Computed values

the aqueous cleavage of the Si-N bond of Si(OH)2F-NHSiH3 (a cluster model of silicon nitride) by water (helped by H3PO4), 3 further explicit waters, etchant at 1 mol/L, associative path by ωB97M-V/C-PCM//B3LYP-D4 (remark: this method missed its lab check) -> G_rel of the reactant complex (RC) at 25 °C, with the infinitely separated reactants set to zero 39.0 kJ/mol, first transition-state free energy referenced to the reactants at infinite separation (silicon–oxygen bond formation, 25 °C) 34.9 kJ/mol, Gibbs free energy of the first intermediate (adduct) relative to the separated reactants at 25 °C 36.7 kJ/mol, Gibbs free energy of the second transition state (H transfer) relative to the separated reactants at 25 °C 42.7 kJ/mol, free energy of intermediate 2 (an adduct) with respect to the isolated reactants at 25 °C 40.2 kJ/mol, Int3 adduct free energy vs. free reactants (25 °C) 15.3 kJ/mol
Ta(110) with Sn in a quarter of its top layer by RPBE (remark: the added element's arrangement is assumed) -> work function φ 4.17 eV
Zn(NiPr2)⁺ + Cl + 2e⁻ channel in electron ionization of gaseous ZnCl(NiPr2) by B2GP-PLYP-D3(BJ)//ωB97X-D3(BJ) (remark: not checked against measurements; a ground state's spin is unsure) -> 0 K thermochemical threshold energy 11.57 eV
bare RuAl(110) surface, Cl atom (bonded to Ta, and to Ru of the surface; one of 4 alike) of intact adsorbed TaCl5, coverage 1.00 per nm² by PBEsol ΔSCF on r2SCAN+rVV10 geometries (remark: not checked against measurements; at best metastable, as a reacted form is lower) -> Cl 2p3/2 binding energy shift relative to Cl bonded to Ta in gas-phase TaCl5 (2.32 Å from its heavy neighbor), with the adsorbate-free surface's work function added -1.91 eV
amorphous In-Ga-Zn oxide (In:Ga:Zn = 1:1:2), O atom (bonded to 1 In and 3 Zn; 2.70 Å from the defect) at an O vacancy (charge +2; the missing O was bonded to 2 In and 2 Zn; nearest metals Zn at 2.1 Å, In at 2.1 Å, In at 2.5 Å, Zn at 2.7 Å and Zn at 3.3 Å) by r2SCAN (remark: such values missed their lab check; a learned potential made the glass) -> ¹⁷O quadrupolar coupling constant C_Q -2.05 MHz, asymmetry parameter η of the electric field gradient tensor 0.60
bromellite (BeO), Va(Be), charge -2, atom: O with 3 Be at 1.54 to 1.55 Å, 1.8 Å from the defect by PBEsol ΔSCF on r2SCAN geometries (remark: such values missed their lab check) -> O 1s XPS chemical shift relative to the defect-free host -2.73 eV
InGaZnO4 (amorphous), In atom (bonded to 5 O; 3.90 Å from the defect) at an O vacancy (charge +2; the missing O was bonded to 1 In, 1 Ga and 2 Zn; nearest metals Zn at 2.2 Å, Zn at 2.4 Å, In at 2.4 Å, Ga at 3.0 Å and In at 3.6 Å) by LAK on r2SCAN geometries (remark: such values missed their lab check, which had only other elements; a learned potential made the glass; includes a lasting rearrangement of the glass) -> ¹¹⁵In nuclear quadrupole coupling constant (C_Q) -153 MHz
amorphous mixed oxide of indium, gallium and zinc in the atomic proportions 10:1:1, O atom (neighbours Ga at 1.87 Å (which has 4 O), In at 2.11 Å (5 O), In at 2.22 Å (5 O)), defect-free, quenched sample 1, 1 eV broadening, energy scale calibrated to ZnO's measured peak by r2SCAN with a full core hole (remark: not checked against measurements; a learned potential made the glass) -> O K-edge XAS peak cross-section (1st of 2 peaks) 1.05 Mb, X-ray absorption cross-section σ at the 2nd of 2 O K-edge peaks 0.49 Mb
Ta(NMe2)5 adsorbed on Si(100)-(2×1), with one Cl on each dimer atom, coverage 0.85 per nm², intact by r2SCAN+rVV10 (remark: the gap nearly closes, so it's sensitive to the cell and method) -> shortest non-bonded adsorbate H to surface Cl distance 2.72 angstrom, maximum adsorption-induced Ta–N bond length change 0.012 angstrom
Ti(NH)Br3* → TiNBr3* + H* on N/Ti-terminated TiN(100) by harmonic transition-state theory on optB88-vdW//rev-vdW-DF2 (remark: the same calculation in rev-vdW-DF2 missed its lab check on barriers) -> log10(kf/s⁻¹) at 200 °C -3.5, log10(kf/s⁻¹) at 300 °C -0.7, log10(kf/s⁻¹) at 400 °C 1.3, log10 of the reverse reaction rate per site in s⁻¹ at unit coverages and 300 °C 6.6
anatase-phase TiO2 in which 1 In and 1 P replace Ti atoms in a cell of 8 formula units, lowest arrangement found, stress-free by r2SCAN+rVV10 (remark: this method missed its lab check; these methods wrongly put other TiO2 phases below rutile) -> relative phase energy E − E(rutile) -29.0 meV per formula unit
the reaction CH3CH(CH3)NC(CH3)NC(CH2)CH2* → CH3CH(CH2)NC(CH3)NC(CH2)CH2* + H* on Cu(111) by harmonic transition-state theory on rev-vdW-DF2 (remark: this method missed its lab check on barriers) -> log10(kf/s⁻¹) at 200 °C -0.8, log10(kf/s⁻¹) at 300 °C 1.6, log10(kf/s⁻¹) at 400 °C 3.2, log10 of the reverse reaction rate per site in s⁻¹ at unit coverages and 300 °C 7.2
a free-standing (101) film of 8 cation layers cut from polar orthorhombic (Pca21) Hf0.5Zr0.5O2, polar axis c, Hf and Zr in alternate planes, with 5 H2O taken up on each face per 37 Å² cell by PBEsol on r2SCAN+rVV10 geometries (remark: the same calculation in r2SCAN+rVV10 missed its lab check; includes the effect of the field from its faces' net charge) -> adsorption energy per H2O relative to the bare film (negative if favorable) -1.191 eV
the gas-phase dissociative electron attachment e⁻ + TeBr2 → TeBr⁻ + Br by B2GP-PLYP-D3(BJ)//ωB97X-D3(BJ) (remark: not checked against measurements) -> 0 K thermochemical threshold energy -0.27 eV
elementary step cyclo[CCHCHCHCHCH]_ads → cyclo[CCCHCHCHCH]_ads + H_ads at the Al-terminated Al3Ti(110) surface by rev-vdW-DF2 (remark: not checked against measurements) -> reaction energy with each species adsorbed separately 0.24 eV
a-MoO3 surface (4.1 OH nm⁻²) representing the native oxide of molybdenum, reaction MoCl5 → MoCl4* + Cl*, 1.46 nm² cell, gas at 10 Pa by transition-state theory on r2SCAN+rVV10 (remark: this method missed its lab check on sticking probabilities; an upper limit; from a constrained structure, not a true saddle; its electronic state is in doubt; one patch of a glass that a learned potential made; the product can fall back, so it assumes a further step that takes 1 s; with estimated vibrations) -> log10 of the net turnover frequency in s⁻¹ at 150 °C, neglecting competing reactions -0.1, log10 of the net turnover frequency in s⁻¹ at 250 °C, neglecting competing reactions -2.6, log10 of the net turnover frequency in s⁻¹ at 350 °C, neglecting competing reactions -4.4, log10 of the net turnover frequency in s⁻¹ at 450 °C, neglecting competing reactions -5.7
the first intermediate in the aqueous cleavage of the Si-O bond of SiF3-OSi(OH)3 (a cluster model of SiO2) by H2F3⁻, 3 further explicit waters, etchant at 1 mol/L, associative path; at this point: adduct by ωB97M-V/SMD//B3LYP-D4 -> WBI of the Si–O bond to the leaving group 0.68, IAO-derived charge of the silicon center 2.06 e, IAO charge on the leaving O -1.03 e
a free-standing (100) film of 5 cation layers cut from non-polar orthorhombic (Pbcn) HfO2, indexed on a 4.9 × 5.7 × 5.2 Å cell, bare by HSE06 on r2SCAN+rVV10 geometries (remark: this method missed its lab check; the k-mesh can miss a band edge) -> E_vac − E_VBM(bulk) averaged over both surfaces 8.88 eV
2H-WSe2, Co(i) by r2SCAN+rVV10 (remark: a lower state may be missing) -> number of unpaired spins in charge state +1 2, number of unpaired spins in charge state 0 1, number of unpaired spins in charge state -1 0.0, Co site-projected magnetic moment inside the PAW augmentation sphere, defect charge +1 1.66 μB, Co site-projected magnetic moment inside the PAW augmentation sphere, defect charge 0 0.91 μB
gaseous Sn(O2CH)2, name: bis(formato)tin by binary-encounter-Bethe (BEB) theory on Hartree-Fock orbitals with an ωB97M-V threshold (remark: not checked against measurements) -> ⟨σ_ion v⟩ for Maxwellian electrons at kT_e = 2 eV 2e-16 m³/s, ⟨σ_ion v⟩ for Maxwellian electrons at kT_e = 3 eV 1.7e-15 m³/s, ⟨σ_ion v⟩ for Maxwellian electrons at kT_e = 5 eV 1.2e-14 m³/s, ⟨σ_ion v⟩ for Maxwellian electrons at kT_e = 10 eV 6.8e-14 m³/s
the fcc Cu(111) / 3 atomic planes of Ta-terminated rock-salt TaN(111) / fcc Cu(111) junction, listed from the bottom up, matched at 13:9:13 surface cells, strained by up to 1.5%, each crystal's close-packed rows turned from the last one's by 14° then 14°, the two leads twinned by r2SCAN (remark: an idealized interface) -> σ_Bader(Cu, bottom) -4.4 e/nm², σ_Bader(TaN) 8.8 e/nm², net Bader charge per unit area of the upper Cu -4.5 e/nm²
amorphous Si3N4 surface with 4.3 NH2 nm⁻² and 4.3 NH nm⁻², tricarbonyl(1,3-cyclohexadiene)ruthenium adsorbed on a full inhibitor layer of acetic acid (bound by AcOH + NH2* → C2H3O2* + NH3; 4.3 per nm²), less one molecule per cell,, 1.16 nm² cell by HSE06-D3(BJ)//r2SCAN+rVV10 (remark: not checked against measurements; one patch of a glass that a learned potential made; the slab has a lower form) -> energy of molecular adsorption, with negative values meaning bound -0.75 eV
electron-impact cracking of GaCl(NH2) gas to GaCl⁺ + NH2 + 2e⁻ by ωB97M-V//ωB97X-D3(BJ) (remark: not checked against measurements) -> 0 K thermochemical threshold energy 11.22 eV
amorphous mixed oxide of indium, gallium and zinc in the atomic proportions 1:1:4, O atom (bonded to 1 Ga and 2 Zn; 3.65 Å from the defect) at an O vacancy (charge +2; the missing O was bonded to 1 In and 3 Zn; nearest metals In at 1.6 Å, Zn at 2.5 Å, Zn at 2.5 Å, Zn at 2.7 Å and Ga at 3.0 Å) by LAK on r2SCAN geometries (remark: such values missed their lab check; a learned potential made the glass) -> ¹⁷O quadrupolar coupling constant C_Q -4.31 MHz